DFT results

When the (110) surface of Pd3NiCu2 [P4/mmm] (6.2 Å film) is calculated with rev-vdW-DF2+SOC, the magnetic moment is 0.26 Bohr magnetons per atom.
We ran hybrid DFT (HSE06) on Np2OS [P4/mmm, tetragonal] and found that its magnetic moment is 2.10 Bohr magnetons per atom.
We ran HLE17 on the (010) surface plane of ClO3SeSm [Pnma, orthorhombic] (d_slab = 3.6 Å) and found that its magnetic moment is 0.83 Bohr magnetons per atom.
We ran hybrid DFT (HSE06) on the (110) surface plane of EuHg [Pm-3m, cubic] (d_slab = 8.1 Å) and found that its magnetic moment is 3.61 Bohr magnetons per atom.
When the (010) surface plane of HfMn2O8W [Cmmm, orthorhombic] (d_slab = 10.5 Å) is calculated with DFT (r2SCAN) (remark: not the ground state), the magnetic moment is 0.67 Bohr magnetons per atom.
When the (010) surface of Ba2CoN2 [C2/m] (11.2 Å film) is calculated with HISS, the magnetic moment is 0.50 Bohr magnetons per atom.
When the (10-11) surface of NaMnCl3 [R-3] (16.2 Å film) is calculated with DFT (PBEsol), the magnetic moment is 1.00 Bohr magnetons per atom.
When Hf3V [Fm-3m, cubic] is calculated with PBEsol+SOC, the magnetic moment is 0.38 Bohr magnetons per atom.